Compound  Method  Remark  Minimum adatom–Zr distance in the ground-state adsorption geometry [Å]  Adatom z coordinate at its ground-state site, with the clean surface's topmost atom at z = 0 [Å]  net Bader charge at the lowest-energy adsorption site [e]  Size of the adatom's Hirshfeld spin moment at its lowest-energy binding site [μ_B]
a single Au adatom on bare ZrN(100)  r2SCAN+rVV10  the program warned about an electronic state  2.91  2.40  -0.72  0.00